amorphous In-Ga-Zn oxide (In:Ga:Zn = 1:1:2), Zn atom (bonded to 5 O; to 4 O without the defect; 2.97 Å from the defect) at an O vacancy (charge +2; the missing O was bonded to 1 In, 1 Ga and 2 Zn; nearest metals Zn at 1.8 Å, In at 2.3 Å, Zn at 2.5 Å, Zn at 3.0 Å and Ga at 3.1 Å); HSE06 on r2SCAN geometries (remark: such values missed their lab check; a learned potential made the glass; includes a lasting rearrangement of the glass); nuclear quadrupole coupling constant C_Q of ⁶⁷Zn: 25.9 MHz
gas-phase dissociative ionization e⁻ + InMe(OH)2 → In(OH)2 + CH3⁺ + 2 e⁻; CCSD(T)//ωB97X-D3(BJ) (remark: not checked against measurements); thermochemical threshold at 0 K: 12.50 eV
Co(PF$_3$)$_4$ adsorbed on the (100) face of CoSi terminated by both cobalt and silicon and already bearing 12.8 silicon adatoms per square nanometer, slab cell with a surface area of 1.56 nm²; RPBE//rev-vdW-DF2 (remark: the same calculation in rev-vdW-DF2 missed its lab check on clean surfaces); E$_f$ (vs. Co(s), HF(g), PH$_3$(g), H$_2$(g)): -5.44 eV
Li (Fm-3m); PBEsol (remark: not checked against measurements); Fermi surface area (both spin channels included): 32.5 Å⁻²; v$_F$ (Fermi-surface average): 8.48 ×10⁵ m/s; Fermi-level DOS per atom: 0.519 states/(eV atom)
AlN(0001), with NH2 on three in four of the top Al atoms and NH3 on the rest, reaction N-H* + MoO2Br2 → N-MoO2Br* + HBr, 1.00 nm² cell, gas at 10 Pa; transition-state theory on HSE06-D3(BJ)//r2SCAN+rVV10 (remark: r2SCAN+rVV10 missed its lab check on sticking probabilities; the polar slab has an unscreened field); log10 γ (γ = reaction probability per collision) at 250 °C: -1.8
La on Hf's site in a stack of amorphous HfO2 and amorphous SiO2 between TiN(001) electrodes with 1.7 more O per nm², 2.9 Å from the electrode's outer plane at interface 1 (with the amorphous HfO2), at a site bonded to 1 N + 6 O, 8.6×10¹³ per cm²; LAK (remark: one site in one model; includes a wider rearrangement of the stack; only its sign was checked against measurements); change in electron barrier height, ΔΦ$_B$,n (positive = higher EWF): -0.07 eV
amorphous InGaZnO_x (In/Ga/Zn molar ratio 4/1/1), O atom (bonded to 3 In and 1 Zn; 3.87 Å from the defect) at interstitial H (charge -1; as H on metal; nearest metals In at 1.8 Å, In at 2.0 Å, In at 2.4 Å, In at 3.2 Å and In at 3.6 Å); r²SCAN (remark: not checked against measurements; a learned potential made the glass; the structure isn't a minimum in HSE06; usually not the lowest form at this charge; includes a lasting rearrangement of the glass; without the cell's charged background, about 0.2 eV higher per unit of positive charge; with the core hole its sign may differ); O 1s binding energy shift without final-state effects, relative to the O average in the defect-free film: -0.22 eV; initial-state contribution to the O 1s binding energy shift, referenced to the same atom with no defect present: -0.07 eV
strontium–xenon neutral-atom pair in isolation, lowest-energy electronic solution found, vs. two non-interacting atoms; scalar-relativistic ωB97M-V (remark: not checked against measurements); pair interaction energy at an interatomic distance of 0.8 Å: 625.9 eV; pair interaction energy at an interatomic distance of 0.9 Å: 403.5 eV; pair interaction energy at an interatomic distance of 1 Å: 273.4 eV; pair interaction energy at an interatomic distance of 1.1 Å: 191.5 eV; pair interaction energy at an interatomic distance of 1.2 Å: 136.7 eV; pair interaction energy at an interatomic distance of 1.3 Å: 98.33 eV
gas-phase oxidative addition Ir(MeCp) + Si2H6 → Ir(MeCp)(SiH3)2; ωB97X-D3(BJ); distance between the formerly bonded Si atoms in the product: 3.10 angstrom; MBO(Si···Si) in the product, broken bond: 0.12; Ir-Si distance (shorter new bond in the product): 2.34 Å; Ir-Si Mayer bond order (shorter new bond in the product): 0.97; Ir-Si distance (longer new bond in the product): 2.35 Å; Ir-Si Mayer bond order (longer new bond in the product): 0.97
the aqueous cleavage of the Si-N bond of Si(NHSiH3)3-NH2 (a cluster model of silicon nitride) by acid hydrolysis with H3O⁺, 3 further explicit waters, etchant at 1 mol/L, associative path; ωB97M-V/C-PCM//B3LYP-D4 (remark: this method missed its lab check; the change with temperature is unreliable; ωB97M-V's Si-N barriers are far below those from measured etch rates); log10 of the reaction rate per bond in 1/s from the Eyring equation at 80 °C with 1 M etchant: 6.9; log10 of the reaction rate per bond in 1/s from the Eyring equation at 160 °C with 1 M etchant: 7.8
amorphous InGaZnO_x (In/Ga/Zn molar ratio 2/1/2), In atom (neighbours O at 2.06, 2.11, 2.27 and 2.46 Å; H at 1.70 Å; nearest metal Ga at 3.28 Å; 1.7 Å from the defect) at an O vacancy holding one H (charge -1; as H on metal; the missing O was bonded to 3 In and 1 Ga; nearest metals Ga at 1.6 Å, In at 2.2 Å, In at 2.4 Å, In at 2.5 Å and Ga at 3.4 Å); LAK ΔSCF on r2SCAN geometries (remark: not checked against measurements; a learned potential made the glass; it may ionize in a larger cell; metals trap two of the electrons, and in HSE06 such forms are almost never as stable as charge +1; includes a lasting rearrangement of the glass; without the cell's charged background, about 0.2 eV higher per unit of positive charge); indium 3d core-level binding energy minus its mean value in the film without defects: -0.30 eV
bare W(110) surface, reaction SiH2(NEt2)2 → SiH2(NEt2)* + NEt2* (SiH2(NEt2)2 = bis(diethylamino)silane) at a full inhibitor layer of (dimethylamino)trimethylsilane (bound by SiMe3(NMe2) → SiC5H14N* + ½ H2; 2.0 per nm²), in-plane cell area 1.48 nm²; r2SCAN+rVV10 (remark: not checked against measurements; other bonds change too; the inhibitors move aside, over an unknown barrier); reaction energy to the adsorbed products, relative to the separated reactants: -2.08 eV